Simulation summary

Crystal & Space group & Method & Average DOS within approximately ±0.2 eV of the Fermi level [states/eV per atom] & Isotropic shear modulus μ (Hill approximation) [GPa] & Modulus of elasticity (Hill average) [GPa] & ν (Hill average) & v$_{L}$ (polycrystal) [km/s] & Transverse wave speed c$_{T}$ in a polycrystalline solid [km/s] \\
\hline
NiTi2Te4 & C2/m & PBEsol & 0.571 & 41.72 & 105.7 & 0.267 & 4.251 & 2.398 \\